Simulation summary

1. Sr4Ir6O19 (space group I23): r²SCAN magnetic moment 0.00 Bohr magnetons per atom
2. MgGa2SiAs4 (space group I-42m): HSE magnetic moment 0.00 Bohr magnetons per atom
3. PtGa4 (space group Im-3m): r²SCAN magnetic moment 0.00 Bohr magnetons per atom
4. PbDyBi3Si3O13 (space group P21): r²SCAN (remark: 4f moments left out) magnetic moment 0.00 Bohr magnetons per atom
5. barium tin telluride Ba13Sn5Te12 (space group P-3m1): GGA-PBEsol magnetic moment 0.00 Bohr magnetons per atom
6. MgHfTeO6 (space group P4_2nm): r²SCAN magnetic moment 0.00 Bohr magnetons per atom
7. magnesium tin oxide Mg2SnO4 (space group Pbam): r²SCAN magnetic moment 0.00 Bohr magnetons per atom
8. Zr-Ti compound Zr5Ti4 (space group P6/mmm): r²SCAN magnetic moment 0.00 Bohr magnetons per atom
9. Zr2MnNiPt2Sb3 (space group Imm2): r²SCAN magnetic moment 0.00 Bohr magnetons per atom
10. lithium selenide Li3Se4 (space group P-6m2): r2SCAN+D4 magnetic moment 0.00 Bohr magnetons per atom
11. Ge2N3H (space group P-3): r²SCAN magnetic moment 0.00 Bohr magnetons per atom
12. PoTe2 (space group P-3m1): optB86b-vdW magnetic moment 0.00 Bohr magnetons per atom
13. Ca-Cd-Zn compound Ca2Cd9Zn8 (space group R-3m): r²SCAN magnetic moment 0.00 Bohr magnetons per atom
14. B2OS2 (space group R-3m): rev-vdW-DF2 magnetic moment 0.00 Bohr magnetons per atom
15. LiIn3AlGeSb3 (space group Pmn2_1): r²SCAN magnetic moment 0.00 Bohr magnetons per atom
16. Mn2TiO6 (space group P42/mnm): r2SCAN+U magnetic moment 0.00 Bohr magnetons per atom